First-principles data

180° domain wall on (100) in polar orthorhombic (Pca21) HfO2, tetragonal pattern retained, polar layers in registry, εa = +3% and εb = 0% normal to the polar axis by r2SCAN+rVV10 (remark: not checked against measurements) -> theoretical VBM–CBM gap (of a single domain, on the supercell's k-mesh) 4.98 eV, theoretical VBM–CBM gap (with the walls, on the supercell's k-mesh) 4.96 eV, valence band edge relative to the single-domain value 0.03 eV, CBM shift with respect to the single domain 0.01 eV
tetragonal (P42/nmc) HfO2 doped with 6.25 at.% Si (cation basis), 0% biaxial strain relative to the polar phase's (001) plane, lowest-energy orientation for this phase, one Hf30Si2O64 SQS cell by HSE06 on r2SCAN+rVV10 geometries (remark: not checked against measurements; the tetragonal cell is distorted, and is tetragonal only on average) -> theoretical VBM–CBM gap (counting any defect levels) 6.25 eV
polar o-Hf0.5Zr0.5O2 with 6.25% of the cations replaced by Si, -1% biaxial strain relative to the polar phase's (001) plane, lowest-energy orientation for this phase, one Hf15Zr15Si2O64 SQS cell by PBEsol (remark: not checked against measurements) -> theoretical VBM–CBM gap (counting any defect levels) 4.04 eV
polar orthorhombic (Pca21) ZrO2 with Gd on 6.25% of the cation sites and compensating vacancies on 1.56% of the O sites, (111) film at +2% biaxial strain, one quasi-random Zr30Gd2O63 cell by LDA (remark: not checked against measurements; 4f levels left out) -> theoretical VBM–CBM gap (counting any defect levels) 3.59 eV
SrHfO3 perovskite, (111)-oriented film under 0% biaxial strain, Pnma phase by HSE06 on r2SCAN+rVV10 geometries (remark: not checked against measurements) -> theoretical VBM–CBM gap 5.86 eV
polar orthorhombic (Pca21) HfO2 with Pb on 9.38% of the cation sites and compensating vacancies on 4.69% of the O sites, stress-free, one quasi-random Hf29Pb3O61 cell, lowest unconstrained path found for polarization reversal in 32 formula units by HSE06 on r2SCAN+rVV10 geometries -> theoretical VBM–CBM gap (at the transition state) 3.89 eV
180° domain wall on (100) in polar orthorhombic (Pca21) ZrO2, -2% biaxial strain orthogonal to the polarization axis, tetragonal pattern maintained and polar layers in register by HSE06 on r2SCAN+rVV10 geometries (remark: not checked against measurements) -> theoretical VBM–CBM gap (of a single domain, on the supercell's k-mesh) 5.50 eV, theoretical VBM–CBM gap (with the walls, on the supercell's k-mesh) 5.45 eV, valence band edge relative to the single-domain value 0.05 eV, CBM shift with respect to the single domain 0.01 eV
cation-anion co-doped m-HfO2 (P21/c), V on 6.25% of cation sites, N on 3.12% of anion sites, 0 GPa, Hf30V2O62N2 quasirandom supercell, single configuration by HSE06 on r2SCAN+rVV10 geometries (remark: not checked against measurements) -> theoretical VBM–CBM gap (counting any defect levels) 3.87 eV
antipolar orthorhombic (Pbca) ZrO2 with Ge on 6.25% of the cation sites, with the dopants filling adjacent cation planes in turn, normal to the polar phase's c axis, relaxed lattice, Zr30Ge2O64 simulation cell by HSE06 on r2SCAN+rVV10 geometries (remark: not checked against measurements) -> theoretical VBM–CBM gap (counting any defect levels) 4.91 eV
polar orthorhombic HfO2 containing Si on 6.25% of cation sites and uncompensated V_O on 1.56% of O sites, 0 GPa, one Hf30Si2O63 quasirandom supercell, spatially uniform +P to −P switching, cross-plane oxygen motion through Pbcm by HSE06 on r2SCAN+rVV10 geometries -> theoretical VBM–CBM gap (at the transition state) 2.35 eV
polar orthorhombic (Pca21) Hf0.25Zr0.75O2 with Ce on 3.12% of the cation sites, stress-free, one quasi-random Zr24Hf7CeO64 cell, uniform polarization reversal with the polar and spacer layers swapping roles by HSE06 on r2SCAN+rVV10 geometries (remark: another path to the same state is lower) -> theoretical VBM–CBM gap (at the transition state) 4.24 eV
Ruddlesden–Popper (RP) compound Ca2HfO4, (001) film, in-plane strain εxx = εyy = 0%, space group Pbca by HSE06 on r2SCAN+rVV10 geometries (remark: not checked against measurements) -> theoretical VBM–CBM gap 6.09 eV